First-principles data

| Crystal | System | Method | Remark | Result |
|---|---|---|---|---|
| aqueous reaction with reactants H2O2 and GeF(SiH3)3 and products H2O and GeF(SiH3)2(OSiH3) | solutes in molecular (undissociated) form, 1 M in pure water, implicit solvation only | ωB97M-V/C-PCM//B3LYP-D4 | checked against only a few measurements | Gibbs energy of reaction at 25 °C -438.6 kJ/mol |
| aqueous reaction HF + Si(OH)3(OSi(OH)2(NHSiH3)) → SiH3(NH2) + Si(OH)3(OSiF(OH)2) | solutes in molecular (undissociated) form, 1 M in pure water, implicit solvation only | DLPNO-CCSD(T)/CBS//B3LYP-D4 plus ωB97M-V/SMD solvation | checked against only a few measurements; the continuum hydrates HF too weakly | Gibbs energy of reaction at 25 °C -69.9 kJ/mol |
| aqueous reaction with reactants HF and SiH3(GeH3) and products SiH2F(GeH3) and H2 | solutes in molecular (undissociated) form, 1 M in pure water, implicit solvation only | LC-ωPBE-D3(BJ)/SMD//B3LYP-D4 | checked against only a few measurements; the continuum hydrates HF too weakly | Gibbs energy of reaction at 25 °C -76.4 kJ/mol |
| formation of ZrF(OH)3 and Zr(OH)4 from HF and Zr(OH)3(OZr(OH)3) in an aqueous medium | solutes in molecular (undissociated) form, 1 M in pure water, implicit solvation only | PBE0-D3(BJ)/SMD//B3LYP-D4 | checked against only a few measurements; the continuum hydrates HF too weakly | Gibbs energy of reaction at 25 °C -47.3 kJ/mol |
| the aqueous reaction H2O2 + Y(OH)2(OSi(OH)3)(H2O) → Y(OH)2(OOH)(H2O) + Si(OH)4 | undissociated molecules at 1 mol/L in pure water, no explicit solvent | DLPNO-CCSD(T)/CBS//B3LYP-D4 plus ωB97M-V/SMD solvation | checked against only a few measurements | Gibbs energy of reaction at 25 °C 7.6 kJ/mol |
| aqueous reaction with reactants H2O and GaCl2(PH2)(H2O) and products PH3 and GaCl2(OH)(H2O) | solutes in molecular (undissociated) form, 1 M in pure water, implicit solvation only | ωB97M-V/SMD//B3LYP-D4 | checked against only a few measurements | Gibbs energy of reaction at 25 °C -11.9 kJ/mol; electronic energy of reaction 4.7 kJ/mol |
| the aqueous reaction HF + InCl2(AsH2)(H2O) → AsH3 + InFCl2(H2O) | undissociated molecules at 1 mol/L in pure water, no explicit solvent | r²SCAN-D4/SMD//B3LYP-D4 | checked against only a few measurements; the continuum hydrates HF too weakly | Gibbs energy of reaction at 25 °C 14.5 kJ/mol |
| aqueous reaction with reactants H2O2 and GeHF3 and products H2O and GeF3(OH) | solutes in molecular (undissociated) form, 1 M in pure water, implicit solvation only | ωB97M-V/C-PCM//B3LYP-D4 | checked against only a few measurements | Gibbs energy of reaction at 25 °C -350.4 kJ/mol |
| aqueous reaction with reactants HCl and SiF3(OSiH3) and products SiF3Cl and SiH3(OH) | solutes in molecular (undissociated) form, 1 M in pure water, implicit solvation only | DLPNO-CCSD(T)/CBS//B3LYP-D4 plus ωB97M-V/SMD solvation | checked against only a few measurements | Gibbs energy of reaction at 25 °C 36.4 kJ/mol |
| the aqueous reaction CH3C(O)OOH + H16OSi10 (SMILES O[Si]12[SiH2][SiH]3[SiH2][SiH]([SiH2][SiH]([SiH2]3)[SiH2]1)[SiH2]2) → CH3COOH + H16O2Si10 (SMILES O[Si]12O[SiH2][SiH]3[SiH2][SiH]([SiH2][SiH]([SiH2]3)[SiH2]1)[SiH2]2) | undissociated molecules at 1 mol/L in pure water, no explicit solvent | DLPNO-CCSD(T)/CBS//B3LYP-D4 plus ωB97M-V/SMD solvation | checked against only a few measurements | Gibbs energy of reaction at 25 °C -505.4 kJ/mol |
| formation of Si(OH)3(NH2) and Si(OH)4 from H2O and Si(OH)3(NHSi(OH)3) in an aqueous medium | solutes in molecular (undissociated) form, 1 M in pure water, implicit solvation only | DLPNO-CCSD(T)/CBS//B3LYP-D4 plus ωB97M-V/SMD solvation | checked against only a few measurements | Gibbs energy of reaction at 25 °C -40.2 kJ/mol |
| aqueous reaction with reactants H2O2 and Si(OH)2(OSiH3)2 and products Si(OH)2(OOH)(OSiH3) and SiH3(OH) | solutes in molecular (undissociated) form, 1 M in pure water, implicit solvation only | LC-ωPBE-D3(BJ)/SMD//B3LYP-D4 | checked against only a few measurements | Gibbs energy of reaction at 25 °C 36.0 kJ/mol |
| the aqueous reaction H2O + Si(OH)3(CH2OH) → CH3OH + Si(OH)4 | undissociated molecules at 1 mol/L in pure water, no explicit solvent | r²SCAN-D4/SMD//B3LYP-D4 | checked against only a few measurements | Gibbs energy of reaction at 25 °C -122.8 kJ/mol |
| aqueous reaction with reactants CH3C(O)OOH and Si(GeH3)4 and products CH3COOH and Si(GeH3)3(OGeH3) | solutes in molecular (undissociated) form, 1 M in pure water, implicit solvation only | LC-ωPBE-D3(BJ)/SMD//B3LYP-D4 | checked against only a few measurements | Gibbs energy of reaction at 25 °C -396.5 kJ/mol |
| the aqueous reaction H2O + SiH3(OSiH3) → SiH3(OH) + SiH3(OH) | undissociated molecules at 1 mol/L in pure water, no explicit solvent | r²SCAN-D4/SMD//B3LYP-D4 | checked against only a few measurements | Gibbs energy of reaction at 25 °C 5.5 kJ/mol |
| aqueous reaction with reactants HOCl and GeH2(SiH3)2 and products HCl and GeH2(SiH3)(OSiH3) | solutes in molecular (undissociated) form, 1 M in pure water, implicit solvation only | r²SCAN-D4/SMD//B3LYP-D4 | checked against only a few measurements | Gibbs energy of reaction at 25 °C -326.1 kJ/mol |